First-principles data

[optB88-vdW] Cu2 Se5 Sr2 Zr1 (C2/m, #12), neutral Se interstitial (Se_{i}), 30-atom supercell, elemental reference states (remark: doubtful: it includes the strain energy of another functional's geometry): formation energy = 1.55 eV
[DFT-HSE06] As2 Cd1 Na4 (R-3m, #166): calculated widest gap in the density of states around EF = 1.097 eV, calculated E_gap (HOMO-LUMO) = 1.097 eV
[PBEsol+DMFT] Ni12 Sb1 Sn3 (P4/mmm, #123): largest persistent d-electron local moment in the paramagnet = 0.079 Bohr magnetons, largest unscreened (instantaneous) d-shell local moment = 0.989 Bohr magnetons
[DFT (LDA)] Br6 Ge1 Pb2 (P-31m, #162), neutral Pb antisite on the Br site (Pb_{Br}), 27-atom supercell, elemental reference states (remark: doubtful: it includes the strain energy of another functional's geometry): formation energy = 3.09 eV
[DFT-r2SCAN] Rb1 S1 Tl1 (P3m1, #156), Se at the S position (Se_{S}), substitution level 1/9: substitutional energy = -0.07 eV
[DFT-r2SCAN] O8 Sr3 V2 (R-3m, #166) (remark: doubtful): hole effective mass (harmonic mean over directions) = 2.172 m₀
[DFT-HSE06] Al1 As2 In5 P4 (P-4m2, #115), Sn at the In position (Sn_{In}) (next to 4 As), substitution level 1/20 (remark: doubtful: it includes the strain energy of another functional's geometry): substitutional energy = 1.39 eV
[rMGGAC] ilmenite-type LiNbO3 (R-3, #148): calculated electronic band gap = 4.52 eV [lab value: LiNbO3 (trigonal, R3c): band gap 4.0 eV]
[DFT (LDA)] InSn5 (Cmmm), (010) surface, 21.6 Å film: calculated electronic band gap = 0.00 eV
[TPSSh] Al3 As2 In1 P2 (P1, #1): calculated widest gap in the density of states around EF = 1.634 eV, calculated E_gap (HOMO-LUMO) = 1.634 eV
[DFT-HSE06] (0 0 1)-oriented As1 F6 K1 surface (C2/m, #12), 4.2 Å thin film: valence band maximum below the vacuum level = 11.10 eV
[DFT (LDA)] In8 S3 Se3 Te2 (Pm, #6), neutral H interstitial defect (H_{i}), supercell size: 32 atoms (remark: doubtful: the moment doesn't fit the electron count, so bands are partly filled on this k-mesh): total spin magnetic moment of the cell = 0.645 Bohr magnetons, maximum atom-resolved spin moment = 0.255 Bohr magnetons
[DFT-r2SCAN] Ni2 W1 (P6/mmm, #191): density of electronic states g(E) within roughly 0.2 eV on either side of the Fermi level = 0.717 states/eV per atom, Fermi-surface average of vF = 4.601 10⁵ m/s, GH = 106.7 GPa, Young's modulus (Voigt–Reuss–Hill average) = 283.7 GPa, elastic constant C11 = 457.4 GPa, elastic constant C12 = 223.6 GPa
[HSE03] N6 Nb1 Ti3 Zr2 (Pmm2, #25), neutral Zr vacancy (V_{Zr}) (site 2 of 2), supercell size: 48 atoms: density of electronic states g(E) within roughly 0.4 eV on either side of the Fermi level = 0.333 states/eV per atom
[DFT (LDA)] (0 0 1)-oriented Cd2 Hg1 surface (I4/mmm, #139), 8.7 Å thin film (remark: doubtful: it includes the strain energy of another functional's geometry): surface formation energy = 0.78 J/m^2
[PBEsol+U] Hf1 Mn2 O8 W1 (Cmmm, #65), S at the O position (S_{O}) (next to 2 Mn and 1 W), substitution level 1/16 (remark: not the ground state): total spin magnetic moment of the cell = 16 Bohr magnetons, maximum atom-resolved spin moment = 3.837 Bohr magnetons
[DFT (LDA)] (1 0 0)-oriented Li1 Rb1 Se1 surface (P4/nmm, #129), 20.5 Å thin film: valence band maximum below the vacuum level = 4.19 eV
[DFT-r2SCAN] (1 0 0)-oriented Au1 Pt1 Rh1 Ti1 surface (I-4m2, #119), 11.9 Å thin film: density of electronic states g(E) within roughly 0.2 eV on either side of the Fermi level = 0.613 states/eV per atom
[DFT-PBEsol] Ba6 Pt1 Sb2 (P31m, #157), Ge at the Sb position (Ge_{Sb}), substitution level 1/6: substitutional energy = 1.11 eV
[DFT-r2SCAN] Ir2PtNiAl4 (P4mm), Ru substituting for Ir (8-fold site), 1 in 8: a = 2.966 Å, lattice parameter c = 12.04 Å, mean dopant–neighbour distance over the 8 closest atoms = 2.563 Å, relative change in mean atomic volume = -0.202 %
[PET-OMAD-S (machine-learned potential)] Ge3 Si7 Sn2 (Pm, #6), P at the Ge position (P_{Ge}) (site 2 of 3), substitution level 1/6: substitutional energy = 0.34 eV
[DFT-PBEsol] (11-20)-oriented Hf3 N4 Nb1 surface (R-3m, #166), 4.7 Å thin film: density of electronic states g(E) within roughly 0.2 eV on either side of the Fermi level = 0.645 states/eV per atom
[r2SCAN+D3(BJ)] Sc3ZrO6 (P21/m), N substituting for O (site 2 of 6), 1 in 24: substitutional energy = 2.91 eV
[DFT-r2SCAN] La4 Ni3 Pb4 (R3, #146), neutral Ni antisite on the La site (Ni_{La}) (7-fold site), supercell size: 33 atoms: density of electronic states g(E) within roughly 0.4 eV on either side of the Fermi level = 0.665 states/eV per atom